First-principles data

Crystal, Space group, Case, Theory, Remark, Magnetic moment [μB per atom], observed
YNiCo, "Imma, No. 74", -, DFT-PBEsol, -, 0.28, -
cobalt iodide (CoI₂), -, "two-dimensional crystal, 2L, parallel orientation, I eclipsing I", hybrid DFT (HSE06), -, 0.33, -
CrSe2, -, sheet, r2SCAN+rVV10, -, 0.78, -
WFe₂Al, "Fm-3m, No. 225", -, DFT-PBEsol, -, 0.22, -
hexagonal close-packed nickel, -, -, DFT-PBE, doubtful, 0.59, "Ni (fcc, Fm-3m): saturation moment per atom = 0.6 μB"
CoIrNi₂Cu₄, "Pm, No. 6", "SL with (m, n) = (1, 1)", DFT-PBEsol, -, 0.38, -
Co₂NiIrAl₄, "P4/mmm, No. 123", "SL with (m, n) = (1, 1)", TPSS, doubtful, 0.12, -
infinite-layer SrCoO₂, -, -, WC, -, 0.52, -
EuSrAu2As2, P-3m1, -, rSCAN, -, 1.16, -
MoWRu4Co2, P-6m2, 1 + 1 superlattice, DFT (r2SCAN), -, 0.60, -
MnCoP₄, "P2/m, No. 10", -, SCAN, -, 0.15, -
VTeSe, -, "two-dimensional crystal, parallel bilayer, Se-on-Te stacking", PBE+D3(BJ), -, 0.31, -
Fe₂Co₂PdPtNi₂, "Pmmm, No. 47", "SL with (m, n) = (2, 2)", PW91, -, 1.38, -
MnFePtNi, R3m, -, LAK, not the ground state, 1.90, -
Fe₂CoAg, "Pmmm, No. 47", -, DFT-PBE, -, 1.75, -
TiCuNiAl, P4mm, -, DFT (LDA), -, 0.00, -
MnCoPt₂Pd₂Ni₂, "Pmmm, No. 47", "SL with (m, n) = (2, 2)", DFT-PBE, -, 1.02, -
CoZnOSe, "P3m1, No. 156", -, DFT-PBEsol, -, 0.70, -
FeRuSiP, "Pm, No. 6", "SL with (m, n) = (1, 1)", DFT (r2SCAN), -, 0.22, -
FeCoSb₂PS, "Pm, No. 6", "SL with (m, n) = (1, 1)", TPSS, -, 0.13, -
CrFeCN, P3m1, 4 + 4 superlattice, BLYP, -, 0.77, -
TaVC₂, "P-6m2, No. 187", -, AM05, -, 0.00, -
MoVTeSSe₂, "P3m1, No. 156", "SL with (m, n) = (2, 2)", DFT (r2SCAN), -, 0.17, -
HfVO4, Cmmm, 1 + 1 superlattice, DFT (r2SCAN), -, 0.17, -
FeBr2, -, "sheet, two layers, parallel, Br over a deeper Br", DFT (LDA), -, 1.33, -
GdLaO₃, "P3m1, No. 156", -, DFT-PBEsol, -, 1.40, -
InMnO3, P63/mmc, -, DFT (r2SCAN), not the ground state, 0.80, -
MnCoAs₂P₂, "P2/m, No. 10", "SL with (m, n) = (1, 1)", SCAN, -, 0.18, -
iron monoboride (FeB), "Cmcm, No. 63", -, DFT-PBE, -, 0.68, FeB (Pnma): saturation moment per atom = 0.56 μB (extrapolated to 0 K)
CoNiCu₂, "P2/c, No. 13", "SL with (m, n) = (2, 2)", DFT-PBE, -, 0.52, -
CuGeO₂, "P3m1, No. 156", -, MS2, -, 0.07, -
VPO₃, -, "two-dimensional crystal, bilayer, 180° twist, O on top of O", DFT-PBE, "doubtful: the cells may be in different spin or electronic states, so their differences needn't come from the stated change", 0.30, -